Computed values

SiMe2(NMe2)2 adsorbed on bare Ir(111), non-dissociative adsorption, θ = 0.98 nm⁻² by rev-vdW-DF2 => length of the shortest adsorbate-to-surface N-Ir bond 2.30 Å